DFT results

A surface Hf atom (bonded to 5 F and 2 O, and to N of the adsorbate; 1.1 Å below the adsorbate-free surface's top heavy atom) beside intact adsorbed Zr(NMe2)4 on HfO<sub>2</sub>(-111) (monoclinic, fluorinated, F coverage 18.3 nm⁻²) (adsorption density 0.76 nm⁻²) was studied in PBEsol ΔSCF on r²SCAN+rVV10 geometries (remark: its lab check passed, but had no case like this; the surface is metastable, as it has a lower form; its calibration, in a metal, may not carry over; a bond of the surface opens; less sure for a transition metal in a compound), where its core-level Hf 4f7/2 binding energy (from the vacuum level of the adsorbate-free surface, calibrated to one measured line) equals 24.54 eV.